r2SCAN gives epsilon-FeSi [P213] (+1% biaxial strain in the (111) plane) a volume per atom of 10.8 A^3/atom.